First-principles data

NiSO₃·5H₂O (P1, triclinic) by r2SCAN+rVV10 => energy of formation -1.1 eV/atom
La5Cr5O14 (C2) by r2SCAN+U => energy of formation -3.1 eV/atom
MoMg₂Se₃ (P4/nmm, tetragonal) by r2SCAN+rVV10 => energy of formation -1.0 eV/atom
TaAgSb₂S₆ (Cc, monoclinic) by r2SCAN+rVV10 => energy of formation -0.5 eV/atom
SnIn₂Ti (P2/m, monoclinic) by r2SCAN meta-GGA => energy of formation -0.2 eV/atom
NiZn₃S₅ (P6̄m2, hexagonal) by r2SCAN+rVV10 => energy of formation -0.5 eV/atom
WIn₂N₄ (Fd3̄m, cubic) by r2SCAN meta-GGA => energy of formation -0.2 eV/atom
VFe₈S₈ (Fm3̄m, cubic) by r2SCAN meta-GGA => energy of formation -0.6 eV/atom
Cu4HfO4 (P4122) by r2SCAN meta-GGA => energy of formation -1.5 eV/atom
AlMn₂Ge₂ (P6₃/mmc, hexagonal) by r2SCAN meta-GGA => energy of formation 0.0 eV/atom
In2SnO5 (P-1), no spin by r2SCAN+rVV10 => energy of formation -1.9 eV/atom
RuCa₂O₅ (P2₁/c, monoclinic) by r2SCAN meta-GGA => energy of formation -2.2 eV/atom
ZnGa2TiO6 (P63mc) by r2SCAN meta-GGA => energy of formation -2.4 eV/atom
NbYF₆ (R3̄m, rhombohedral) by r2SCAN meta-GGA => energy of formation -3.7 eV/atom
Au7Sn2C (P-1) by r2SCAN meta-GGA => energy of formation 0.0 eV/atom
Ag₃Y (Pmmn, orthorhombic), no spin by r2SCAN meta-GGA => energy of formation -0.2 eV/atom
SnGe2 (Cmc21) by r2SCAN meta-GGA => energy of formation 0.0 eV/atom
Pb₃Mg₄Na₄ (I4̄m2, tetragonal) by r2SCAN meta-GGA => energy of formation -0.2 eV/atom
MoTa₂C₂ (P4/nmm, tetragonal) by r2SCAN meta-GGA => energy of formation -0.6 eV/atom
Au₄Ag₂Ra (P1̄, triclinic) by r2SCAN meta-GGA => energy of formation -0.3 eV/atom
Fe₂Ni₃Mg₃O₉ (P31m, trigonal) by r2SCAN+U => energy of formation -2.0 eV/atom
Mg₆As (P2₁/m, monoclinic) by r2SCAN meta-GGA => energy of formation -0.2 eV/atom
TiCrSrO₆ (P1̄, triclinic) by r2SCAN meta-GGA => energy of formation -2.7 eV/atom
CoZnSr₂O₄ (P2₁/m, monoclinic) by r2SCAN+U => energy of formation -2.3 eV/atom
TiBaP₂ (I4̄2d, tetragonal) by r2SCAN meta-GGA => energy of formation -1.0 eV/atom
Mn₃ZrSb₈ (R3̄, rhombohedral) by r2SCAN meta-GGA => energy of formation -0.1 eV/atom
Tl5PbSi3 (I4/mmm) by r2SCAN meta-GGA => energy of formation 0.3 eV/atom
Au₃SeF (P6₃/mmc, hexagonal) by r2SCAN+rVV10 => energy of formation -0.2 eV/atom
Sc₂PdO₄ (P2₁/c, monoclinic) by r2SCAN meta-GGA => energy of formation -2.9 eV/atom
SnSiF (P2/c, monoclinic) by r2SCAN+rVV10 => energy of formation -1.3 eV/atom
gallium(I) oxide (Ga₂O) (Pc, monoclinic) by r2SCAN meta-GGA => energy of formation -1.1 eV/atom; vs experimental value: Ga2O (phase not stated): formation enthalpy -85 kcal/mol (298 K)
SnAlAsO₄ (P2₁/c, monoclinic) by r2SCAN+rVV10 => energy of formation -2.0 eV/atom